Simulation summary

Q: What does TM give for the (110) surface of AgBSe2 (No. 122) (film 10.0 angstroms in thickness) (remark: doubtful: it includes the strain energy of another functional's geometry)?
A: The E_surf is 0.26 J/m^2.

Task: estimate the PET-OMat-S (machine-learned potential) result for the (100) surface of TaCr2MnO8 (No. 65) (film 9.5 angstroms in thickness) (remark: not the ground state).
Answer: E_surf 0.71 J/m^2

Q: What does r2SCAN give for the (110) surface of Ti2Pd3 (Cmcm) (13.3 Å film)?
A: The E_surf is 1.84 J/m^2.

Task: estimate the PET-OMat-S (machine-learned potential) result for the (10-10) surface of NiRhF6 (R-3) (4.3 Å film).
Answer: E_surf 0.72 J/m^2